Calculated properties

gas-phase DI channel e⁻ + C2H3Cl → 2e⁻ + C2H3⁺ + Cl, parent molecule: chloroethylene by CCSD(T)//ωB97X-D3(BJ) => thermodynamic threshold (T = 0 K) 12.61 eV
diamond cubic Si (space group Fd-3m), interstitial Cr, charge +1, spin 5/2, about Td symmetry, nucleus: Si with 4 Si at 2.35 to 2.36 Å, 4.53 Å from the atom with the most spin, mean of 12 alike by PBEsol on HSE06 geometries => net spin within the atom's Voronoi cell 0.011 electrons
the gas-phase dissociative ionization e⁻ + (SiMe2O)3 → C6H17O3Si3⁺ (SMILES [CH2][Si]1(C)O[Si](C)(C)O[Si](C)(C)O1) (rearranged) + H + 2 e⁻, parent molecule: hexamethylcyclotrisiloxane by ωB97M-V//ωB97X-D3(BJ) (remark: not checked against measurements) => thermodynamic threshold (T = 0 K) 10.38 eV
quartz (silicon dioxide) (space group P3_221), pair made of B incorporated on the Si sublattice and Mg incorporated on the Si sublattice, charge 0, spin 1/2, about C1 symmetry, nucleus: Si with 4 O at 1.57 to 1.66 Å, 4.27 Å from the atom with the most spin by DD-PBE0 on HSE06 geometries => net spin within the atom's Voronoi cell 0.000 electrons
gaseous P(NHtBu)3 by PBE0-D3(BJ) => P-N bond length (central atom to ligand) 1.715 angstrom, central P atomic charge from intrinsic atomic orbitals 0.91 e, net Bader charge on the P center 2.09 e
Cu2O(100) with 5.6 bridging OH/nm² (model of native copper oxide), full inhibitor layer of acetic acid (bound by AcOH + OH* → C2H3O2* + H2O), 1.43 nm² periodic slab, molecular surface concentration 5.6 nm⁻² by r2SCAN+rVV10 => E_HOMO − E_vac of the slab -4.36 eV, slab CBM position on the absolute (vacuum) energy scale -3.40 eV
COOH(a) → CO2(a) + H(a) on the Rh(111) facet by harmonic transition-state theory on RPBE//rev-vdW-DF2 => log10 of the rate constant of the forward reaction in s⁻¹ at 200 °C 3.9, log10 of the rate constant of the forward reaction in s⁻¹ at 300 °C 5.5, log10 of the rate constant of the forward reaction in s⁻¹ at 400 °C 6.7, log10 of the reverse rate coefficient in s⁻¹ per surface site at 300 °C, for unit coverages of the reacting species -0.1
anatase phase of TiO2, biaxially strained (001) film, ε = +1%, space group I41/amd by DFT-PBEsol (remark: not checked against measurements) => ΔE_strain relative to the unstrained structure 5.9 meV per formula unit, average biaxial stress (+ tensile, − compressive) 2.9 GPa